formula	symmetry	case	experiment	theory	c lattice constant [Å]	density ρ [g cm⁻³]	⟨dNN⟩ [Å]	shortest O–X distance (X in the first shell) [Å]	longest O–neighbour distance in the first coordination sphere [Å]
β-cristobalite SiO2	I-42d	-2.4% biaxial strain in the (100) plane	unstrained SiO2 (amorphous, fused quartz glass): density 2.2 g/cm³ (293 K); unstrained SiO2 (β-cristobalite, I-42d): a = 5.07, c = 7.17 Å	HSE06	7.160	2.267	1.608	1.606	1.610